crystal, space group, system, functional, remark, result
HfZrO4, Pc, "complex formed by Ta replacing Hf and La replacing Hf, polar orthorhombic phase, Hf and Zr in alternate (001) planes, charge +1, spin 1/2, about C1 symmetry, nucleus: Zr with 7 O at 2.01 to 2.33 Å, 2.1 Å from the atom with the most spin", r2SCAN on HSE06 geometries, "a lower, rearranged state exists", quadrupole interaction constant eQV_zz/h for zirconium-91 -19.2 MHz; N↑ − N↓ in the atom's Voronoi cell -0.011 electrons
m-ZrO2, -, "complex formed by N replacing O and Ca replacing Zr, charge +2, spin 1/2, on the O site with 3 Zr at a mean 2.09 Å, about C1 symmetry, nucleus: Zr with 7 O at 2.03 to 2.27 Å and 1 N at 2.58 Å, 2.58 Å from the atom with the most spin", DD-PBE0 on HSE06 geometries, -, quadrupole interaction constant eQV_zz/h for zirconium-91 37.1 MHz; N↑ − N↓ in the atom's Voronoi cell 0.002 electrons
alpha-Al2O3, -, "complex formed by Zr replacing Al and Cl replacing O, charge 0, spin 1, about C1 symmetry, nucleus: Zr with 5 O at 2.11 to 2.31 Å and 1 Cl at 2.35 Å, part of the defect and with the most spin", DD-PBE0 on HSE06 geometries, not checked against measurements; the ground state is unsure, quadrupole interaction constant eQV_zz/h for zirconium-91 53.2 MHz
wurtzite AlN, P63mc, "Ti on Al's site next to Zr on Al's site, charge 0, spin 1, about Cs symmetry, nucleus: Zr with 5 N at 2.03 to 2.70 Å, part of the defect, 2.81 Å from the atom with the most spin", HSE, "not checked against measurements; the ground state is unsure; the sign means little, as η is near 1", quadrupole interaction constant eQV_zz/h for zirconium-91 32.5 MHz; electric field gradient asymmetry parameter 0.99